Calculated properties

| Formula | Space group | Case | Theory | Remark | Result |
|---|---|---|---|---|---|
| TaW6Mo | Cmmm | neutral W vacancy (site 2 of 3), 32-atom cell | DFT-PBEsol | - | density of electronic states g(E) within roughly 0.4 eV on either side of the Fermi level 0.487 states/eV per atom |
| FePd$_{3}$Cu (100) surface | Cmcm | 7.8 Å film | HISS | doubtful: it includes the strain energy of another functional's geometry | surface energy 1.44 J m-2 |
| MnNi$_{6}$Sb | P-6m2 | Pt$_{\mathrm{Ni}}$ center (site 2 of 2), 1 in 18 | DFT-r2SCAN | not the ground state | density of electronic states g(E) within roughly 0.4 eV on either side of the Fermi level 0.745 states/eV per atom; spin polarization near the Fermi level -39.85 %; net magnetic moment of the simulation cell (spin only) 19.28 μB; largest local magnetic moment (spin contribution) 3.893 μB |
| TaNb$_{3}$W$_{4}$ | Pmmm | Mo$_{\mathrm{W}}$ center (next to 8 Nb), 12.5% Mo | DFT-r2SCAN | - | density of electronic states g(E) within roughly 0.4 eV on either side of the Fermi level 0.693 states/eV per atom |
| In$_{3}$Ga$_{2}$Te$_{5}$ | I4/mmm | - | DFT-r2SCAN | - | V/N 28.4 Å3/atom |
| CaRh$_{2}$B$_{2}$ | Fddd | - | DFT-HSE06 | - | density of electronic states g(E) within roughly 0.2 eV on either side of the Fermi level 0.120 states/eV per atom |
| IrAl$_{3}$ (001) surface | Cmcm | 4.2 Å film | MS-B86bl | doubtful: it includes the strain energy of another functional's geometry | surface energy 1.90 J m-2 |
| Ti$_{2}$Cr$_{2}$C$_{3}$ (10-11) surface | R-3m | 12.7 Å film | DFT-PBEsol | - | theoretical band gap E$_{g}$ 0.00 eV |
| Mg$_{3}$ZnGa$_{4}$ (100) surface | Immm | 4.5 Å film | DFT-r2SCAN | - | theoretical band gap E$_{g}$ 0.00 eV |
| TiCo$_{8}$ (110) surface | I4/mmm | 10.5 Å film | PBEsol+DMFT | - | largest long-lived d-shell local moment in the paramagnetic state 1.344 μB; largest instantaneous d-shell magnetic moment 1.767 μB; quasiparticle mass renormalisation 3.151 |
| Ca$_{3}$ZnAl$_{3}$Sn$_{2}$ (10-10) surface | P-62m | 12.6 Å film | DFT-r2SCAN | - | surface energy 0.80 J m-2 |
| HgSnSe (11-20) surface | P3m1 | 8.3 Å film | DFT (LDA) | - | ionization energy 5.04 eV |